First-principles data

According to LC-ωPBE, a 2Ga+1Al-backed N dangling-bond trap near Si₃N₄ on polar-face Al₀.₂₅Ga₀.₇₅N (0.9 Å into the Al0.25Ga0.75N from interface 2, the N face, (000-1), of Al0.25Ga0.75N against Si3N4, total charge 0, reaction: N• + H2 → N-H + H) (remark: one path at one site in one model; the released atom ends up bonded, not free; an end point may not be fully relaxed; the path dips below its end; not checked against measurements) has a relative energy of the final state (zero: separated neutral dangling bond and H₂ gas molecule) of -0.43 eV.